Computed values

## C15 KBi2
r2SCAN+rVV10 results
Bi–Bi nearest-neighbor distance: 3.34 Å
minimum potassium–bismuth bond distance d_min: 3.92 Å

## C12H14O4S (space group P21, no. 4)
r2SCAN+rVV10 results
minimum carbon–hydrogen bond distance d_min: 1.08 Å
minimum carbon–oxygen bond distance d_min: 1.21 Å
C–C nearest-neighbor distance: 1.39 Å
minimum oxygen–sulfur bond distance d_min: 1.44 Å

## Na3P11 (space group Pbcn)
DFT (r2SCAN) results
P–P nearest-neighbor distance: 2.17 Å
minimum sodium–phosphorus bond distance d_min: 2.92 Å

## SrNiOsP2 (space group I-4m2, no. 119)
DFT (r2SCAN) results
minimum nickel–phosphorus bond distance d_min: 2.30 Å
minimum osmium–phosphorus bond distance d_min: 2.30 Å
minimum strontium–phosphorus bond distance d_min: 3.22 Å